MACE-MPA-0 (machine-learned potential) predicts that Hf2MgO5 (Cmcm) has a ΔH_f of -3.48 eV/atom.

DFT (PBEsol) predicts that Hf substituting for Zr in Zr2Ir (I4/mcm) (1 in 16) has a N(E) within ~0.4 eV of E_F of 1.125 states/eV per atom.

DFT (PBEsol) predicts that a (11-20) film of ScAlN2 (about 8 Å thick ({110} on the underlying cubic axes), with B for the outermost Al) has an electron affinity χ of 3.08 eV.

PBE+D3(BJ) gives TiSnS2Se2 (P3m1) a bulk modulus B of 37 GPa.

PBEsol+D3(BJ) predicts that S substituting for As in Al2AsSb (P-4m2) (1 in 8) (remark: doubtful: it includes the strain energy of another functional's geometry) has a substitution energy E_sub of -0.10 eV.

HSE06@PBE predicts that the (1 0 0) surface plane of Ga2InN3 (Cmc21) (9.9 Å slab) has a computed minimum direct energy gap of 2.348 eV.

DFT (PBEsol) predicts that the (0 1 0) surface plane of VTaH (Cm) (6.4 Å slab) has a N(E) within ~0.2 eV of E_F of 0.982 states/eV per atom.

DFT-LDA gives CsPt2Se3 (R-3m) a unit-cell edge length a of 7.395 Å and a c lattice constant of 20.49 Å.

PBE+D3 gives a sheet of hexagonal GaTe (P63/mmc) (1 layer) an electron affinity χ of 3.80 eV.

MACE-MPA-0 (machine-learned potential) predicts that NbTiGe2 (Cmmm) has a ΔH_f of -0.35 eV/atom.

DFT (PBEsol) predicts that CdZnMg4O6 (Pm) has a bulk modulus B of 157 GPa.

DFT (PBEsol) predicts that a neutral vacancy on the N sublattice (next to 3 Hf and 3 Zr) in Zr2HfN3 (P-3m1) (24 atoms per supercell) has a mean outward relaxation of the nearest neighbours around the defect of 0.038 Å and a maximum host-atom displacement of 0.038 Å.

PW91 gives a (001)-cut slab of lanthanum monobismuthide (t ≈ 10 Å, outermost La atoms replaced with Lu) a work function φ of 4.21 eV.

r2SCAN meta-GGA predicts that TiHf3La4O14 (R-3m) has an average electron effective mass of 2.44 m_0.

DFT-LDA predicts that Ti2ZrN3 (Immm) (remark: doubtful: it includes the strain energy of another functional's geometry) has a ΔH_f of -2.19 eV/atom.

PET-MAD-S 1.6 (machine-learned potential) predicts that ordered TaAs0.5P0.5 (Imm2) has a bulk modulus B of 171 GPa.